Computed values

tantalum tungsten oxide (TaWO4) (space group P-421m) by DFT-LDA → ΔHf -2.65 eV per atom